CmO2 in Fm-3m was studied in DFT (r2SCAN), where its mass density equals 11.64 g/cm3, its signed distance to the hull of all other phases (positive above) equals -11 meV per atom, its crystal binding energy relative to isolated atoms equals 6.18 eV/atom and its total density of states (TDOS) at EF equals 0.64 per eV per atom.

Within DFT (r2SCAN), Si5C4 in I41/amd (no spin) is found to have a mass density of 3.13 g/cm3, a crystal binding energy relative to isolated atoms of 6.09 eV/atom and a total density of states (TDOS) at EF of 0.101 per eV per atom.

Within DFT (r2SCAN), AgPd2Al5O10H2 in R-3m is found to have a mass density of 5.46 g/cm3, a signed distance to the hull of all other phases (positive above) of 23 meV per atom, a crystal binding energy relative to isolated atoms of 5.42 eV/atom and a total density of states (TDOS) at EF of 0.04 per eV per atom.

Within r2SCAN+U, FeAlB2O6 in R-3 is found to have a mass density of 3.93 g/cm3 and a signed distance to the hull of all other phases (positive above) of 5 meV per atom.

BeCu in P63/mmc was studied in DFT (r2SCAN), where its mass density equals 6.26 g/cm3, its signed distance to the hull of all other phases (positive above) equals 51 meV per atom, its crystal binding energy relative to isolated atoms equals 3.91 eV/atom and its total density of states (TDOS) at EF equals 0.26 per eV per atom.

Within DFT (PBEsol), Zn2RhDy in Fm-3m is found to have a mass density of 10.03 g/cm3 and a total density of states (TDOS) at EF of 0.96 per eV per atom.

Within r2SCAN+rVV10, Se2S in C2/m is found to have a mass density of 4.41 g/cm3, a signed distance to the hull of all other phases (positive above) of 227 meV per atom and a crystal binding energy relative to isolated atoms of 2.60 eV/atom.

Within vdW-DF3-opt2, Mo3WAs8Te8 in P3m1 is found to have a mass density of 6.84 g/cm3 and a signed distance to the hull of all other phases (positive above) of 27 meV per atom.

Within r2SCAN+rVV10, Ca2SrGeS4 in Cm is found to have a mass density of 3.18 g/cm3, a signed distance to the hull of all other phases (positive above) of 57 meV per atom and a crystal binding energy relative to isolated atoms of 4.75 eV/atom.

Within r2SCAN+U, VSiP2O8 in Pccn is found to have a mass density of 2.73 g/cm3 and a signed distance to the hull of all other phases (positive above) of 110 meV per atom.

Within r2SCAN+rVV10, W2OsTe4 in P-1 is found to have a mass density of 10.00 g/cm3, a signed distance to the hull of all other phases (positive above) of -14 meV per atom and a crystal binding energy relative to isolated atoms of 5.19 eV/atom.

Sn2KCsSb2 in P3m1 was studied in r2SCAN+rVV10, where its mass density equals 4.72 g/cm3, its signed distance to the hull of all other phases (positive above) equals 0 meV per atom and its crystal binding energy relative to isolated atoms equals 2.81 eV/atom.

TiSi2O6 in C2 was studied in DFT (r2SCAN), where its mass density equals 2.58 g/cm3, its signed distance to the hull of all other phases (positive above) equals 53 meV per atom and its crystal binding energy relative to isolated atoms equals 6.52 eV/atom.

Within r2SCAN+rVV10, Cu3GaTe4 in I-42m is found to have a mass density of 6.24 g/cm3, a signed distance to the hull of all other phases (positive above) of 5 meV per atom, a crystal binding energy relative to isolated atoms of 3.37 eV/atom and a total density of states (TDOS) at EF of 0.61 per eV per atom.

Mg4CuAg2Li5Ge4Te16 in P2 was studied in DFT (r2SCAN), where its mass density equals 4.55 g/cm3, its signed distance to the hull of all other phases (positive above) equals 12 meV per atom and its crystal binding energy relative to isolated atoms equals 2.96 eV/atom.

Zr2Nb6In in I4/mmm was studied in DFT (r2SCAN), where its mass density equals 8.07 g/cm3, its signed distance to the hull of all other phases (positive above) equals 36 meV per atom, its crystal binding energy relative to isolated atoms equals 5.90 eV/atom and its total density of states (TDOS) at EF equals 1.20 per eV per atom.

Within DFT (r2SCAN), Be2Ni3Si in P-3m1 is found to have a mass density of 6.49 g/cm3, a signed distance to the hull of all other phases (positive above) of 4 meV per atom, a crystal binding energy relative to isolated atoms of 4.87 eV/atom and a total density of states (TDOS) at EF of 0.47 per eV per atom.

Within DFT (r2SCAN), Nb3Pt2O7 in Pmma is found to have a mass density of 7.87 g/cm3, a signed distance to the hull of all other phases (positive above) of 143 meV per atom, a crystal binding energy relative to isolated atoms of 6.49 eV/atom and a total density of states (TDOS) at EF of 0.14 per eV per atom.

Re2W2CN in P-6m2 was studied in DFT (PBEsol), where its mass density equals 18.17 g/cm3 and its total density of states (TDOS) at EF equals 0.35 per eV per atom.

Within r2SCAN+U, Ti3HfLu4O14 in R-3m is found to have a mass density of 8.03 g/cm3 and a signed distance to the hull of all other phases (positive above) of 31 meV per atom.

Ti2HoLaO5S2 in I4mm was studied in r2SCANh, where its mass density equals 5.35 g/cm3.

Within r2SCAN+D4, TiGeTe3 in R3m is found to have a mass density of 5.96 g/cm3, a signed distance to the hull of all other phases (positive above) of 16 meV per atom and a total density of states (TDOS) at EF of 0.38 per eV per atom.

Within DFT (r2SCAN), ZrGa3MgN5 in R3m is found to have a mass density of 5.69 g/cm3 and a crystal binding energy relative to isolated atoms of 4.96 eV/atom.

Within DFT (r2SCAN), Si2Se3 in P-31m is found to have a mass density of 3.47 g/cm3, a signed distance to the hull of all other phases (positive above) of 14 meV per atom and a crystal binding energy relative to isolated atoms of 3.84 eV/atom.

Cd2Mg6SeS7 in I4/mmm was studied in DFT (r2SCAN), where its mass density equals 3.72 g/cm3, its signed distance to the hull of all other phases (positive above) equals 67 meV per atom and its crystal binding energy relative to isolated atoms equals 3.61 eV/atom.

Mo2O3 in Pbcn was studied in r2SCAN+U, where its mass density equals 6.86 g/cm3 and its signed distance to the hull of all other phases (positive above) equals 20 meV per atom.

NiLaC2 in Amm2 was studied in DFT (r2SCAN), where its mass density equals 6.61 g/cm3, its signed distance to the hull of all other phases (positive above) equals -33 meV per atom, its crystal binding energy relative to isolated atoms equals 6.30 eV/atom and its total density of states (TDOS) at EF equals 0.51 per eV per atom.

Within r2SCAN+U, Au2CuO4 in I41/a is found to have a mass density of 10.31 g/cm3 and a signed distance to the hull of all other phases (positive above) of 0 meV per atom.

LuZn3Hf3F21 in C2/c was studied in DFT (r2SCAN), where its mass density equals 4.72 g/cm3, its signed distance to the hull of all other phases (positive above) equals 37 meV per atom and its crystal binding energy relative to isolated atoms equals 5.26 eV/atom.

Pt5Te6 in P-31c was studied in r2SCAN+D4, where its mass density equals 11.37 g/cm3, its signed distance to the hull of all other phases (positive above) equals 167 meV per atom and its total density of states (TDOS) at EF equals 0.56 per eV per atom.

3R-GaCuO2 was studied in r2SCAN+D4, where its mass density equals 6.36 g/cm3 and its signed distance to the hull of all other phases (positive above) equals -9 meV per atom. As measured, GaCuO2 (R-3m) has a density of 6.034 g/cm³ (X-ray).

Within r2SCAN+U, V4PdO9 in P4/n is found to have a mass density of 4.94 g/cm3.